Simulation summary

Formula & Case & Method & Remark & Result \\
\hline
cyclo[C(CH$_3$)CH$_2$CH$_2$CH$_2$CH$_2$]* → cyclo[C(CH$_3$)CH$_2$CH$_2$CH$_2$CH]* + H* on Rh(100) & - & harmonic transition-state theory on RPBE//rev-vdW-DF2 & - & log10 of the forward rate constant in s⁻¹ (200 °C) 12.6; log10 of the forward rate constant in s⁻¹ (300 °C) 12.7; log10 of the forward rate constant in s⁻¹ (400 °C) 12.7; log10 of the backward rate constant in s⁻¹ (300 °C, per site at unit coverages) 8.2 \\
conversion of adsorbed Ir(acac)(CO)$_2$ into Ir(CH$_3$C(O)CC(CH$_3$)O)(CO)$_2$* and H* on Ir(211) pre-covered with 2.2 B atoms nm⁻² & 1.82 nm² cell, acac: acetylacetonate & harmonic transition-state theory on optB88-vdW//rev-vdW-DF2 & the same calculation in rev-vdW-DF2 missed its lab check on clean surfaces' barriers; may be too fast, as any rise to the separated fragments isn't counted & log10 of the forward rate constant in s⁻¹ (200 °C) 1.3; log10 of the forward rate constant in s⁻¹ (300 °C) 3.2; log10 of the forward rate constant in s⁻¹ (400 °C) 4.5; log10 of the reaction probability per collision from the gas (300 °C) 0.0 \\
the reaction CH3CH2I* → C2H5* + I* on Mo(110) precovered with 10.7 F per nm² & 1.12 nm² cell & harmonic transition-state theory on rev-vdW-DF2 & this method missed its lab check on clean surfaces' barriers; the layer has a lower arrangement that the search missed; the layer rearranges into a higher form than its reference, and a lower one may exist; further bonds break past the saddle & log10 of the forward rate constant in s⁻¹ (200 °C) 11.4; log10 of the forward rate constant in s⁻¹ (300 °C) 11.6; log10 of the forward rate constant in s⁻¹ (400 °C) 11.8 \\
reaction Ru(EtCp)(dmpd)* → Ru(cyclo[C(CH2CH3)CCHCHCH])(dmpd)* + H* on Ru(10-15) precovered with 5.9 NH per nm² & 1.69 nm² cell, dmpd: 2,4-dimethylpentadienyl & harmonic transition-state theory on optB88-vdW//rev-vdW-DF2 & the same calculation in rev-vdW-DF2 missed its lab check on clean surfaces' barriers; the layer rearranges into a higher form than its reference, and a lower one may exist; the search may have missed a lower arrangement of the layer; may be too fast, as any rise to the separated fragments isn't counted & log10 of the forward rate constant in s⁻¹ (200 °C) 2.3; log10 of the forward rate constant in s⁻¹ (300 °C) 4.1; log10 of the forward rate constant in s⁻¹ (400 °C) 5.4; log10 of the reaction probability per collision from the gas (300 °C, if the layer doesn't block it) 0.0 \\